Relaxed structures from a DFT study of an adatom of Al on free-standing monolayer 1T-SnS2

They can include metastable forms and reference structures, such as a clean host or a free molecule. Learned potentials proposed many of the starting structures, and made any amorphous part.

A slab (AlS72Sn36, charge +1), relaxed in rev-vdW-DF2:
109
Lattice="22.0974 0 0 -11.0487 19.1369 0 0 0 19" pbc="T T F"
S 2.099 1.212 7.797
S 19.996 1.212 7.8
S 11.048 16.711 7.801
S 5.557 1.062 8.078
S 9.217 1.061 8.111
S 12.882 1.06 8.114
S 16.54 1.062 8.083
S 0 4.23 8.114
S 3.699 4.282 8.078
S 7.385 4.264 8.086
S 11.05 4.253 8.105
S 14.713 4.263 8.089
S 18.398 4.281 8.081
S -1.832 7.445 8.124
S 1.832 7.446 8.124
S 9.207 7.443 8.106
S 12.89 7.443 8.106
S 5.527 7.452 8.112
S 16.57 7.451 8.113
S -3.68 10.633 8.131
S 0 10.635 8.14
S 3.681 10.634 8.133
S 7.359 10.626 8.116
S 11.049 10.61 8.091
S 14.738 10.625 8.114
S -5.517 13.828 8.125
S -1.839 13.819 8.14
S 1.84 13.82 8.143
S 5.518 13.829 8.129
S 9.19 13.793 8.085
S 12.906 13.793 8.084
S -7.386 17.021 8.114
S -3.685 17 8.123
S 0.001 17.007 8.132
S 3.686 17 8.128
S 7.386 17.021 8.119
Sn -0.001 0 8.41
Sn 3.722 0.014 9.543
Sn 18.376 0.014 9.549
Sn 1.873 3.215 9.543
Sn 5.555 3.207 9.548
Sn 20.224 3.215 9.545
Sn 9.201 15.906 9.549
Sn 12.896 15.908 9.547
Sn 7.385 0.001 9.593
Sn 11.049 0.001 9.608
Sn 14.713 0.001 9.599
Sn 9.215 3.192 9.591
Sn 12.883 3.192 9.593
Sn 16.543 3.207 9.552
Sn -3.693 6.394 9.596
Sn 0 6.402 9.618
Sn 3.693 6.394 9.594
Sn 7.372 6.384 9.592
Sn 11.049 6.379 9.593
Sn 14.726 6.384 9.593
Sn -5.525 9.568 9.608
Sn -1.841 9.574 9.62
Sn 1.841 9.574 9.62
Sn 5.525 9.568 9.61
Sn 9.206 9.56 9.595
Sn 12.892 9.561 9.594
Sn -7.357 12.742 9.597
Sn 7.357 12.741 9.601
Sn 11.049 12.723 9.555
Sn -3.678 12.755 9.62
Sn 0 12.758 9.632
Sn 3.678 12.755 9.624
Sn -5.504 15.936 9.619
Sn -1.836 15.944 9.62
Sn 1.837 15.944 9.623
Sn 5.504 15.936 9.624
Al 0 0.001 10.984
S 3.663 2.115 11.011
S 18.435 2.116 11.016
S 11.049 14.908 11.017
S 7.353 2.136 11.066
S 11.048 2.13 11.086
S 14.744 2.137 11.07
S -1.845 5.295 11.068
S 1.846 5.295 11.067
S 5.526 5.3 11.067
S 9.206 5.315 11.076
S 12.891 5.315 11.078
S 16.571 5.301 11.069
S -3.684 8.5 11.096
S 0 8.504 11.11
S 3.684 8.499 11.096
S 7.368 8.503 11.087
S 11.049 8.506 11.079
S 14.73 8.504 11.087
S -5.529 11.696 11.097
S -1.845 11.693 11.112
S 1.844 11.692 11.114
S 5.529 11.695 11.1
S 9.222 11.7 11.073
S 12.877 11.7 11.071
S -7.385 14.892 11.07
S -3.683 14.885 11.11
S -0.001 14.888 11.113
S 3.683 14.884 11.114
S 7.386 14.891 11.074
S -5.54 18.088 11.067
S -1.846 18.078 11.095
S 1.844 18.078 11.098
S 5.54 18.088 11.073
S 0.001 2.253 11.2
S -9.098 18.012 11.2
S 9.099 18.012 11.203

A slab (AlS72Sn36, net moment 1 μB), relaxed in rev-vdW-DF2:
109
Lattice="22.0974 0 0 -11.0487 19.1369 0 0 0 19" pbc="T T F"
S 2.093 1.207 7.803
S 20.002 1.198 7.779
S 11.039 16.722 7.781
S 5.553 1.047 8.08
S 9.212 1.058 8.103
S 12.882 1.052 8.1
S 16.538 1.064 8.071
S 0.014 4.245 8.11
S 3.684 4.287 8.079
S 7.386 4.265 8.079
S 11.041 4.256 8.092
S 14.719 4.269 8.076
S 18.392 4.292 8.072
S -1.833 7.447 8.118
S 1.832 7.439 8.12
S 9.205 7.436 8.095
S 12.889 7.442 8.094
S 16.574 7.447 8.102
S 5.523 7.45 8.106
S -3.672 10.638 8.121
S -0.004 10.641 8.131
S 3.686 10.638 8.124
S 7.353 10.63 8.105
S 11.056 10.614 8.081
S 14.735 10.631 8.104
S -5.517 13.826 8.119
S -1.836 13.812 8.13
S 1.841 13.82 8.131
S 5.52 13.82 8.118
S 9.191 13.788 8.075
S 12.912 13.781 8.077
S -7.366 17.027 8.112
S -3.691 17.003 8.119
S 0.007 17.009 8.121
S 3.681 17.006 8.116
S 7.392 17.026 8.104
Sn 11.041 19.132 8.411
Sn 18.38 0.019 9.537
Sn 5.547 3.202 9.547
Sn 16.545 3.208 9.542
Sn 20.224 3.217 9.545
Sn 11.051 12.725 9.548
Sn 9.207 15.908 9.537
Sn 12.898 15.906 9.55
Sn 3.715 0.009 9.555
Sn 7.38 -0.001 9.591
Sn 11.048 0 9.597
Sn 14.717 0.002 9.586
Sn 1.866 3.213 9.551
Sn 9.211 3.19 9.581
Sn 12.883 3.192 9.58
Sn -3.693 6.395 9.589
Sn -0.003 6.399 9.617
Sn 3.689 6.392 9.593
Sn 7.368 6.382 9.584
Sn 11.047 6.378 9.58
Sn 14.725 6.384 9.581
Sn -5.525 9.568 9.6
Sn -1.842 9.574 9.612
Sn 1.841 9.574 9.614
Sn 5.525 9.568 9.602
Sn 9.206 9.561 9.585
Sn 12.892 9.56 9.584
Sn -7.357 12.741 9.592
Sn 7.361 12.744 9.591
Sn -3.678 12.755 9.612
Sn 0.001 12.758 9.621
Sn 3.681 12.758 9.613
Sn -5.509 15.935 9.617
Sn -1.838 15.944 9.612
Sn 1.84 15.946 9.611
Sn 5.513 15.941 9.615
Al 0.007 0.005 10.981
S 3.656 2.112 11.022
S 18.411 2.111 11.015
S 11.032 14.89 11.019
S 7.361 2.131 11.063
S 11.041 2.127 11.075
S 14.745 2.134 11.058
S -1.855 5.314 11.07
S 1.846 5.301 11.071
S 5.526 5.308 11.064
S 9.207 5.314 11.066
S 12.886 5.322 11.066
S 16.567 5.304 11.06
S -3.682 8.496 11.09
S -0.008 8.504 11.106
S 3.691 8.496 11.092
S 7.363 8.497 11.079
S 11.053 8.497 11.069
S 14.72 8.498 11.078
S -5.531 11.7 11.091
S -1.843 11.694 11.104
S 1.844 11.701 11.105
S 5.532 11.696 11.09
S 9.221 11.703 11.064
S 12.878 11.695 11.064
S -7.373 14.874 11.073
S -3.688 14.879 11.106
S 0.007 14.884 11.103
S 3.679 14.883 11.104
S 7.398 14.883 11.066
S -5.533 18.085 11.071
S -1.845 18.086 11.089
S 1.846 18.08 11.086
S 5.538 18.103 11.064
S 0.009 2.249 11.219
S -9.097 18.021 11.221
S 9.104 18.015 11.196

A slab (AlS72Sn36, charge -1), relaxed in r2SCAN+rVV10:
109
Lattice="21.931 0 0 -10.9655 18.9928 0 0 0 19" pbc="T T F"
S 2.062 1.195 7.832
S 19.862 1.171 7.78
S 10.943 16.624 7.773
S 5.507 1.029 8.108
S 12.784 1.044 8.116
S 9.138 1.053 8.124
S 16.409 1.065 8.085
S 0.031 4.226 8.13
S 7.33 4.235 8.105
S 10.951 4.228 8.115
S 14.613 4.242 8.099
S 3.642 4.259 8.11
S 18.242 4.274 8.095
S -1.823 7.394 8.134
S 1.819 7.38 8.138
S 5.478 7.391 8.124
S 9.135 7.371 8.112
S 12.79 7.385 8.112
S 16.449 7.385 8.12
S 10.98 10.536 8.09
S -3.636 10.564 8.13
S -0.009 10.567 8.14
S 3.662 10.562 8.13
S 7.292 10.552 8.11
S 14.62 10.555 8.114
S -5.473 13.72 8.127
S -1.82 13.704 8.137
S 1.826 13.719 8.135
S 5.48 13.71 8.117
S 9.124 13.684 8.075
S 12.822 13.666 8.083
S -7.289 16.911 8.122
S -3.667 16.883 8.134
S 0.012 16.888 8.131
S 3.645 16.89 8.12
S 7.343 16.907 8.1
Sn 10.952 18.989 8.416
Sn 18.249 0.022 9.527
Sn 16.426 3.186 9.549
Sn 10.971 12.637 9.537
Sn 9.143 15.796 9.521
Sn 12.803 15.791 9.546
Sn 3.679 0.003 9.57
Sn 7.32 -0.001 9.595
Sn 10.964 0.002 9.595
Sn 14.609 0.006 9.579
Sn 1.841 3.188 9.574
Sn 5.494 3.175 9.559
Sn 9.136 3.167 9.587
Sn 12.786 3.171 9.583
Sn 20.075 3.196 9.558
Sn -3.665 6.35 9.592
Sn -0.006 6.349 9.618
Sn 3.657 6.344 9.598
Sn 7.309 6.333 9.586
Sn 10.963 6.332 9.582
Sn 14.615 6.339 9.585
Sn -5.483 9.499 9.594
Sn -1.828 9.503 9.605
Sn 1.826 9.503 9.606
Sn 5.483 9.499 9.592
Sn 9.137 9.492 9.576
Sn 12.795 9.492 9.579
Sn -7.302 12.648 9.581
Sn -3.651 12.661 9.601
Sn 0.002 12.665 9.608
Sn 3.657 12.667 9.596
Sn 7.309 12.653 9.572
Sn -5.472 15.816 9.61
Sn -1.825 15.826 9.603
Sn 1.83 15.83 9.597
Sn 5.48 15.828 9.596
Al 0.014 0.01 10.953
S 3.62 2.091 11.022
S 14.635 2.115 11.039
S 18.251 2.085 11.004
S 16.44 5.272 11.047
S 10.973 8.433 11.046
S 9.148 11.622 11.031
S 12.784 11.608 11.037
S 7.351 14.763 11.029
S 10.932 14.767 10.995
S 5.493 17.979 11.034
S 7.312 2.109 11.053
S 10.952 2.11 11.059
S -1.849 5.299 11.061
S 1.833 5.276 11.063
S 5.482 5.282 11.053
S 9.136 5.278 11.051
S 12.785 5.292 11.051
S -3.652 8.435 11.07
S -0.013 8.444 11.084
S 3.67 8.438 11.07
S 7.302 8.436 11.055
S 14.6 8.434 11.059
S -5.491 11.62 11.064
S -1.827 11.611 11.076
S 1.833 11.624 11.073
S 5.492 11.613 11.056
S -7.302 14.744 11.05
S -3.664 14.763 11.078
S 0.015 14.771 11.073
S 3.649 14.77 11.069
S -5.482 17.943 11.057
S 1.834 17.945 11.06
S -1.829 17.955 11.069
S 0.021 2.232 11.227
S -9.024 17.893 11.221
S 9.034 17.879 11.167

A slab (AlS72Sn36, charge -1), relaxed in rev-vdW-DF2:
109
Lattice="22.0974 0 0 -11.0487 19.1369 0 0 0 19" pbc="T T F"
S 2.086 1.206 7.811
S 20.001 1.182 7.759
S 11.025 16.735 7.759
S 5.549 1.032 8.082
S 12.881 1.047 8.1
S 9.209 1.058 8.104
S 16.531 1.069 8.067
S 0.032 4.26 8.102
S 3.668 4.291 8.076
S 7.39 4.267 8.074
S 11.034 4.259 8.09
S 14.723 4.275 8.074
S 18.378 4.305 8.067
S 1.831 7.436 8.108
S 5.52 7.449 8.094
S 9.205 7.428 8.085
S 12.887 7.442 8.088
S 16.573 7.441 8.095
S -1.837 7.451 8.107
S -3.664 10.646 8.109
S 3.692 10.647 8.109
S 7.347 10.637 8.091
S 11.064 10.617 8.07
S 14.73 10.637 8.096
S -0.011 10.651 8.117
S -5.516 13.826 8.114
S -1.833 13.808 8.122
S 1.841 13.825 8.123
S 5.521 13.816 8.108
S 9.19 13.787 8.063
S 12.918 13.768 8.069
S -7.344 17.038 8.109
S -3.695 17.009 8.12
S 0.014 17.016 8.119
S 3.672 17.016 8.113
S 7.396 17.032 8.091
Sn 11.033 19.13 8.409
Sn 18.384 0.025 9.528
Sn 5.538 3.2 9.544
Sn 16.548 3.211 9.542
Sn 20.223 3.221 9.547
Sn 11.053 12.729 9.54
Sn 9.211 15.913 9.526
Sn 3.71 0.005 9.566
Sn 7.376 -0.001 9.595
Sn 11.047 0.002 9.599
Sn 14.719 0.006 9.587
Sn 1.858 3.213 9.559
Sn 9.206 3.191 9.58
Sn 12.882 3.195 9.581
Sn -3.694 6.397 9.583
Sn -0.006 6.399 9.608
Sn 3.685 6.392 9.584
Sn 7.364 6.381 9.574
Sn 11.045 6.38 9.575
Sn 14.725 6.387 9.578
Sn -5.525 9.571 9.592
Sn -1.843 9.576 9.6
Sn 1.84 9.576 9.599
Sn 5.524 9.57 9.587
Sn 9.206 9.563 9.574
Sn 12.891 9.563 9.578
Sn -7.357 12.743 9.588
Sn 7.364 12.748 9.58
Sn -3.679 12.757 9.605
Sn 0.002 12.761 9.611
Sn 3.684 12.762 9.602
Sn -5.512 15.936 9.619
Sn -1.838 15.946 9.61
Sn 5.52 15.947 9.612
Sn 12.899 15.907 9.552
Sn 1.843 15.95 9.608
Al 0.014 0.012 10.975
S 3.648 2.111 11.032
S 18.387 2.105 11.02
S 11.013 14.875 11.02
S 7.367 2.129 11.065
S 11.032 2.128 11.077
S 14.747 2.134 11.059
S -1.86 5.339 11.07
S 1.847 5.313 11.068
S 5.523 5.322 11.058
S 9.204 5.318 11.061
S 12.882 5.334 11.065
S 16.565 5.312 11.058
S -3.677 8.495 11.082
S -0.015 8.506 11.095
S 3.697 8.496 11.08
S 7.354 8.495 11.068
S 11.057 8.493 11.062
S 14.711 8.496 11.075
S -5.532 11.706 11.086
S -1.84 11.695 11.094
S 1.846 11.71 11.092
S 5.533 11.698 11.078
S 9.219 11.707 11.054
S 12.88 11.693 11.059
S -7.358 14.858 11.078
S -3.692 14.872 11.105
S 0.015 14.88 11.099
S 3.673 14.879 11.099
S 7.411 14.876 11.06
S -5.528 18.084 11.079
S -1.844 18.094 11.093
S 1.848 18.082 11.087
S 5.539 18.12 11.063
S 0.023 2.249 11.236
S -9.096 18.037 11.241
S 9.109 18.021 11.189
